Simulation summary

AuAgRa in P-6m2 was studied in isotropic Eliashberg theory in PBEsol, where its isotropic Eliashberg Tc equals 0.0 K.

Within phonons alone in r²SCAN, at 300 K, Be3Pt4 in I4/mmm is found to have an electron mean free path λ at 300 K (r2SCAN) of 20.5 nm.

Within r2SCAN, Mn2MgSb2 in P-3m1 is found to have a largest principal effective mass of holes of 1.70 m_e, an energy separation to the next band at the valence band maximum of 0.13 eV, a minimum energy separation to the next conduction band for states near the CBM of 0.13 eV and a minimum splitting between the top two valence bands near the VBM of 0.00 eV.

Be13Lu in Fm-3c was studied in r²SCAN, for the best-conducting or the mean polarisation (remark: above a zero of ε1 at 1.43 eV that is too damped to count), where its energy ħω_pl of the lowest plasma resonance (highest-conductivity or mean polarisation) equals 18.24 eV.

InMg2SbO6 in R3 was studied in r2SCAN, where its electron density-of-states effective mass equals 0.33 m_e, its lightest principal electron mass equals 0.33 m_e, its electron effective mass in the heaviest direction equals 0.34 m_e, its energy separation to the next conduction band at the CBM equals 3.97 eV, its DOS effective mass md* for holes equals 13.31 m_e and its hole effective mass in the lightest direction equals 3.01 m_e.

HfCaN2 in P4/nmm was studied in HSE06, where its ΔHf equals -1.4 eV atom⁻¹.

Mg2AuGa3 in P63/mmc was studied in r2SCAN, where its theoretical VBM–CBM gap equals 0.0 eV.

Ca2SrPN in Cc was studied in PBEsol, where its ΔHf equals -1.0 eV atom⁻¹.

Pb2(BO3)F in Cm was studied in r2SCAN, where its total magnetic moment per atom equals 0.0 μB per atom.

Within r²SCAN, of the electrons alone, at long wavelengths, Ca5As6P2 in C2/m is found to have a refractive index of 3.050 and a birefringence of 0.135.

Within r²SCAN+rVV10, CdNaAs in P4/nmm is found to have a total magnetic moment per atom of 0.0 μB per atom.

Within r2SCAN, LiNiGe2 in Pbam (wavelength: 800, thickness: 10) is found to have a minimum plasma frequency over polarization directions of 2.66 eV, a median-to-maximum ratio of the plasma frequencies along the three principal axes of 0.98, an optical reflectivity at a wavelength of 800 nm of 66 %, a plasmonic quality factor −ε1/ε2 at 800 nm of 0.21, a L* of 81 and an a* value of 2.